First-principles data

Calculations on a near-interface O vacancy with 2 N substituting for 2 adjacent O in model 2 of a-SiO2 on a-InGaZnO4 (1.2 Å into the a-InGaZnO4 from interface 1) with HSE06 (remark: one site in one model; shallow levels aren't counted; includes a wider rearrangement of the stack) yield an equilibrium trap charge state with EF at Ev of a-InGaZnO4 of 3 e and a stable charge state with the Fermi level at the conduction band minimum of a-InGaZnO4 of 0.00 e.
Calculations on O_i near the a-Al2O3/a-InGaZnO4 interface (d = 5.0 Å from interface 2 into a-Al2O3, first shell: 2 Al / 1 O (charge 0), 3 Al (charge -2)) with HSE06 (remark: one site in one model; shallow levels aren't counted) yield an equilibrium trap charge state with EF at Ev of a-InGaZnO4 of 0.00 e and a stable charge state with the Fermi level at the conduction band minimum of a-InGaZnO4 of -2 e.